{"compound": "triclinic KIn₂TaCl₈", "space_group": "P1̄", "method": "r²SCAN+rVV10 shifted to the HSE06 gap", "calculated onset–gap separation (E_onset − E_gap) [eV]": 0.29, "direct absorption onset at α = 10 μm⁻¹ [eV]": 1.80, "589 nm absorption coefficient due to k-conserving transitions [per μm]": 16, "η_max of an ideal 0.5 μm thick solar cell (direct transitions only) [%]": 22.9}